- AuSbSn2 (R3m, No. 160), (11-20) slab, film thickness 6.2 Å: r²SCAN surface energy 0.44 J/m²
- Ag3BrI2 (Imm2, No. 44), (010) slab, film thickness 6.7 Å: r²SCAN CBM depth below vacuum 3.62 eV